According to GW (G0W0 from PBE), half-Heusler HfPtGe (F4̄3m, #216) has a calculated Eg (direct) of 1.709 eV.
Experiment gives unstrained Al2 S3 (α, P61) a band gap of 4.1 eV (300 K). At the HSE06@PBE level, Al2 S3 (Cc, #9) (at the lattice parameters of Ga₂S₃) shows a calculated Eg (direct) of 4.022 eV.
When unstrained ZnSe0.5Te0.5 (alloy, F-43m) is measured, the band gap is 2.12 eV. At the PBE level, Se1 Te1 Zn2 (P4̄m2, #115) (-1.2% biaxial strain parallel to (001)) shows a calculated Eg (direct) of 0.881 eV.
In experiments on RbBr (Fm-3m), the band gap is 7.7 eV (single crystal). According to r2SCAN, rock-salt RbBr (Fm-3m) has a calculated Eg (direct) of 4.891 eV.